Calculated properties

We ran transition-state theory on HSE06-D3(BJ)//r2SCAN+rVV10 with a CCSD(T) cluster correction on the reaction O-H* + SiH3(NiPr2) → O-SiH3* + HNiPr2 (first ligand exchange) on dried amorphous SiO2, with strained, exposed Si and 1.4 free OH per nm² (1.45 nm² cell) (remark: r2SCAN+rVV10 missed its lab check on barriers; a more strongly bound state lies off this path; may bind too strongly, as part of the slab is held; one patch of a glass that a learned potential made; the gas binds more strongly elsewhere, from where a barrier would be higher) and found that its log10 of the rate constant of crossing the barrier in s⁻¹ (from the adsorbed state, 100 °C) is 7.8, its log10 of the rate constant of crossing the barrier in s⁻¹ (from the adsorbed state, 200 °C) is 8.7, its log10 of the rate constant of crossing the barrier in s⁻¹ (from the adsorbed state, 300 °C) is 9.3 and its log10 of the rate constant of crossing the barrier in s⁻¹ (from the adsorbed state, 400 °C) is 9.7.
When V_O + H near the interface of o-Hf<sub>0.5</sub>Zr<sub>0.5</sub>O<sub>2</sub>(100) on amorphous SiO<sub>2</sub> (1.8 Å beyond interface 2, inside orthorhombic Hf<sub>0.5</sub>Zr<sub>0.5</sub>O<sub>2</sub>) is calculated with HSE (remark: one site in one model; the passivant doesn't stay bonded at the defect; its depth differs with its charge), the net spin moment (charge state +2) is 1 μB, the length of the H atom's shortest bond, to O (charge state +2) is 0.965 Å, the intrinsic atomic orbital (IAO) charge of the H atom (charge state +2) is 0.42 e and the largest Hirshfeld spin of one atom, on Zr (charge state +2) is 0.33 μB.
We ran r2SCAN molecular dynamics on a struck O lattice atom in Si<sub>2</sub>N<sub>2</sub>O (sinoite structure, c < b < a, PKA bonded to 2 Si, 200-atom supercell, 0 K, recoil along [-0.18 0.26 1], 61° from the direction to a bonded neighbor, impact parameter 1.3 Å with the N atom 2.5 Å ahead) (remark: not checked against measurements) and found that its energy stored in the relaxed damage (after a recoil of 18.8 eV) is 7.46 eV and its energy stored in the relaxed damage (after a recoil of 20.6 eV) is 8.59 eV.
When a Zn atom (bonded to 4 O; 3.85 Å from the defect) at an O vacancy holding one H (charge -1; as H on metal; the missing O was bonded to 1 In, 1 Ga and 1 Zn; nearest metals Ga at 1.8 Å, Zn at 2.1 Å, In at 2.6 Å, Zn at 3.0 Å and Ga at 3.2 Å) in amorphous In-Ga-Zn oxide (In:Ga:Zn = 1:2:1) is calculated with r²SCAN (remark: such values missed their lab check; a learned potential made the glass; it may ionize in a larger cell; metals trap two of the electrons, and in HSE06 such forms are almost never as stable as charge +1), the quadrupole coupling C_Q of ⁶⁷Zn is 25.1 MHz and the field-gradient asymmetry η is 0.23.
We ran PBEsol on HSE06 geometries on Ni<sub>Ti</sub> in anatase (TiO<sub>2</sub>) (charge +2, spin 1, about C2 symmetry, nucleus: Ti with 6 O at 1.81 to 2.16 Å, 2.16 Å from the atom with the most spin, mean of 2 alike) (remark: a lower, rearranged state exists) and found that its net spin on the atom (in its Voronoi cell) is -0.013 electrons.
When an In atom (bonded to 4 O and 1 H; to 5 O without the defect; 2.16 Å from the defect) at an O vacancy holding one H (charge +1; as H on metal; the missing O was bonded to 1 In, 1 Ga and 1 Zn; nearest metals Ga at 1.7 Å, In at 2.3 Å, Zn at 2.4 Å, In at 3.3 Å and Zn at 3.3 Å) in amorphous phase of In-Ga-Zn-O with 2:1:2 cation stoichiometry is calculated with r²SCAN (remark: not checked against measurements; a learned potential made the glass; without the cell's charged background, about 0.2 eV higher per unit of positive charge; with the core hole its sign may differ), the initial-state In 1s binding-energy shift (relative to its element's mean in the defect-free film) is 0.52 eV and the initial-state In 1s binding-energy shift (relative to the same atom without the defect) is 0.73 eV.
When Sc on Si's site next to a vacancy of C in 4H-SiC (P63mc) (4H polytype, charge -2, spin 1/2, on the hexagonal site of C and the quasi-cubic site of Si, about Cs symmetry, nucleus: Si with 3 C at 1.91 to 1.92 Å, 2.67 Å from the atom with the most spin) is calculated with HSE, the net spin on the atom (in its Voronoi cell) is 0.021 electrons, the net s spin on the atom (in its PAW sphere) is -0.003 electrons, the net p spin on the atom (in its PAW sphere) is -0.005 electrons and the net d spin on the atom (in its PAW sphere) is 0.005 electrons.
When the formation of [Sn(CH<sub>2</sub>N<sub>5</sub>)(CH<sub>3</sub>N<sub>5</sub>)(OH)] and 2 H<sub>2</sub>O from [Sn(CH<sub>3</sub>N<sub>5</sub>)(OH)(H<sub>2</sub>O)<sub>2</sub>]⁺ and CH<sub>2</sub>N<sub>5</sub>⁻ in aqueous solution (ligand, in any protonation state: 5-aminotetrazolate) is calculated with DLPNO-CCSD(T)/CBS//B3LYP-D4 plus ωB97M-V/SMD solvation with no outer waters (remark: the same calculation in ωB97M-V/SMD missed its lab check; the method's mean absolute error on like measurements is 9.5 log units), the log10 of the binding constant at 25 °C is 6.7.
When Se<sub>N</sub> in wurtzite AlN (P6<sub>3</sub>mc) (charge 0, spin 1/2, about Cs symmetry, nucleus: Al with 4 N at 1.90 to 1.92 Å and 1 Al at 2.64 Å, 2.64 Å from the atom with the most spin, mean of 2 alike) is calculated with HSE (remark: the isotropic part lacks core polarization), the principal ²⁷Al hyperfine value (smallest in size) is 1.06 MHz, the principal ²⁷Al hyperfine value (middle in size) is 1.17 MHz and the principal ²⁷Al hyperfine value (largest in size) is 28.6 MHz.
When an Ir atom (in C10H14IrO4; bonded to 3 O, and to 3 O of the surface) of the adsorbed product of the step O-H* + Ir(acac)3 → O-Ir(acac)2* + Hacac on hydroxylated (0001) surface of α-Al<sub>2</sub>O<sub>3</sub> with a bridging OH density of 15.3 nm⁻² (adsorbed at a surface density of 0.73 × 10¹⁴ per cm²) is calculated with r2SCAN ΔSCF on r2SCAN+rVV10 geometries (remark: not checked against measurements; the product may have lower forms; less sure for a transition metal in a compound), the core-level Ir 4f7/2 binding-energy shift (relative to Ir bonded to 6 O in gaseous Ir(acac)3) is -1.08 eV and the initial-state part of the Ir 4f7/2 shift (relative to Ir bonded to 6 O in gaseous Ir(acac)3) is -0.52 eV.
We ran r2SCAN molecular dynamics on one impact of a neutral 15 eV Ar atom on initially bare W(110), after adding 14.2 O per nm² (incident along the normal, on a line that passes 1.43 Å from O 1.2 Å above the top and 1.75 Å from O 1.2 Å above the top, slab at 0 K) (remark: one trajectory, not a mean) and found that its kinetic energy of the atoms that stay (at the run's end, after 304 fs) is 3.86 eV, its gain in potential energy (at the run's end, after 304 fs) is 3.70 eV and its energy carried off by the damping that stands for the surrounding solid (at the run's end, after 304 fs) is 1.27 eV.
When a bilayer of MoSiGeN4 (N-Ge-N-Mo-N-Si-N from the bottom) on WSi2N4 sliding from AbBcBbA BaAcAaB to AbBcBbA CbBaBbC stacking (stacking order: bottom → top, anions: uppercase, in-plane lattices: strained to match) is calculated with DFT-LDA (remark: not checked against measurements; the LDA lacks long-range dispersion), the interlayer binding energy (in AbBcBbA BaAcAaB stacking) is 12.37 meV/Å².
We ran r2SCAN on r2SCAN+rVV10 geometries on a Cl atom (bonded to Mo; one of 2 alike) of intact adsorbed MoO2Cl2 on zinc-blende ZnS(110) with 1 H<sub>2</sub>S per top Zn (⅓ dissociated into SH and H) (adsorbed at a surface density of 0.82 × 10¹⁴ per cm²) (remark: the surface is metastable, as it has a lower form) and found that its Bader charge of Cl (ground state) is -0.56 e, its Bader charge of Cl (with the core hole, counting its charge) is 0.07 e, its adsorbate's gain of Bader electrons with the core hole (which overstates the charge transfer) is 0.18 and its range of the initial-state Cl 2p3/2 shifts over the like atoms (highest less lowest) is 0.15 eV.
We ran PBEsol on r2SCAN+rVV10 geometries on a β-Ga<sub>2</sub>O<sub>3</sub>(100) slab in vacuum (6 cation layers, bulk space group C2/m) (indexed on a 12.2 × 3.0 × 5.8 Å cell, 2×1 cell, bare, doped with 1 Mg for Ga and 1 interstitial H per 35 Å² cell, dopants in the second cation layer) (remark: the same calculation in r2SCAN+rVV10 missed its lab check) and found that its segregation energy from the film's middle (negative if favorable) is -0.030 eV per Mg.
We ran r²SCAN on Ni3Sn4 (C2/m) (Ni3Sn4-type structure, axes b < c < a, β = 105°, in shear on (100) along [010], other stresses relaxed) and found that its true shear stress (at 1.4% shear strain) is 0.76 GPa, its true shear stress (at 3.5% shear strain) is 1.89 GPa, its true shear stress (at 7% shear strain) is 3.75 GPa, its true shear stress (at 10.5% shear strain) is 5.45 GPa, its true shear stress (at 14% shear strain) is 6.94 GPa and its true shear stress (at 17.5% shear strain) is 8.16 GPa.
When the H interstitial at the SiO<sub>2</sub>/Si<sub>0.75</sub>Ge<sub>0.25</sub>(001) interface (Si<sub>0.75</sub>Ge<sub>0.25</sub> strained to Si) (depth of 0.9 Å in amorphous SiO<sub>2</sub> from interface 2, 1 O neighbor(s) in charge state +1, 1 Si neighbor(s) in charge state -1) is calculated with r²SCAN (remark: one site in one model; its rebonding leaves an atom further out short of a bond; a lower state of another sort isn't counted; the same calculation in HSE06 missed its lab check), the transition level above valence band of Si0.75Ge0.25 (0/-1) is 0.46 eV.